Q: What does PET-OMAD-S (machine-learned potential) give for ZnSiN2 in R3m, rhombohedral (remark: without LO-TO splitting)?
A: The highest zone-center phonon is 1005 cm⁻¹.

Q: What does rev-vdW-DF2 give for Sb2Te2S in R3m, rhombohedral (remark: without LO-TO splitting)?
A: The highest zone-center phonon is 197 cm⁻¹.

Q: What does DFT (PBE) give for MgCdZnO3 in P3m1, trigonal (+1.5% uniaxial strain along [1-100], other dimensions held) (remark: without LO-TO splitting)?
A: The highest zone-center phonon is 498 cm⁻¹.

Q: What does DFT (PBE) give for an ultrathin sheet of CaCdCl4 (-3% uniaxial strain in its plane, at right angles to a shortest lattice vector) (remark: without LO-TO splitting)?
A: The highest zone-center phonon is 272 cm⁻¹.